FeTaO4 [I-4m2] (under biaxial strain of -3.6% in the (001) plane) was studied in MN15-L, where its magnetic moment equals 0.00 μB/atom.